Calculated properties

wurtzite GaN doped with 8.33% Gd on the cation sites, (0001) film, -3% biaxial strain, one Ga44Gd4N48 SQS by r²SCAN+rVV10 (remark: not checked against measurements) → longitudinal wave velocity along the c axis at constant electric displacement 7.70 km s⁻¹
wurtzite GaN doped with 12.5% B on the cation sites, fully relaxed, single Ga42B6N48 SQS by PBEsol (remark: not checked against measurements) → longitudinal wave velocity along the c axis at constant electric displacement 8.20 km s⁻¹
Ca and Ti co-doped wurtzite AlN (8.33% and 8.33% of cation sites, respectively), (0001) film, -1% biaxial strain, one Al40Ca4Ti4N48 SQS by r²SCAN+rVV10 (remark: not checked against measurements) → longitudinal wave velocity along the c axis at constant electric displacement 10.13 km s⁻¹
wurtzite ZnO doped with 25% Ca on the cation sites, (0001) film, 0% biaxial strain, one Zn36Ca12O48 SQS by LDA (remark: not checked against measurements) → longitudinal wave velocity along the c axis at constant electric displacement 5.96 km s⁻¹
wurtzite AlN doped with 16.7% Sb on the cation sites, fully relaxed, single Al40Sb8N48 SQS by r2SCAN → longitudinal wave velocity along the c axis at constant electric displacement 8.92 km s⁻¹
AlN:P (wurtzite, 2.08% of anion sites substituted), variable-cell relaxation to zero stress, Al48PN47 supercell by LDA → longitudinal wave velocity along the c axis at constant electric displacement 10.88 km s⁻¹
wurtzite Ga0.75Sc0.25N with compensating vacancies on 2.08% of the cation sites and compensating vacancies on 2.08% of the N sites, stress-free, one quasi-random Ga35Sc12N47 cell by PBEsol (remark: not checked against measurements) → longitudinal wave velocity along the c axis at constant electric displacement 7.00 km s⁻¹
wurtzite Al0.75Sc0.25N with Zn on 2.08% of the cation sites and O on 2.08% of the anion sites, stress-free, one quasi-random Al35Sc12ZnN47O cell by HSE06 → longitudinal wave velocity along the c axis at constant electric displacement 9.29 km s⁻¹